Compound & System & Functional & Remark & Result \\
\hline
alpha-PbO$_{2}$-type polymorph of TiO$_{2}$ with 1 aluminum and 1 phosphorus co-substituted for titanium in every 16 formula units & energetically preferred among sampled configurations, mechanically free & HSE06 on r2SCAN+rVV10 geometries & the same calculation in r2SCAN+rVV10 missed its lab check; the rutile cell can't hold a distortion that may lower it; these methods wrongly put other TiO2 phases below rutile; the α-PbO2-type cell's phonons weren't tested & total-energy difference (this phase minus rutile) 31.3 meV per formula unit \\
the reaction Ta((CH3)3CN)* → TaN* + CH3C(CH3)CH3* on N-terminated ε-TaN(10-11) & - & r2SCAN+rVV10//rev-vdW-DF2 & the same calculation in rev-vdW-DF2 missed its lab check; a lower path, on which other bonds change too, may exist; the barrier may be too low, as DFT didn't follow the whole path & E$_{TS}$ − E$_{IS}$, with the adsorbed reactant as initial state 1.36 eV \\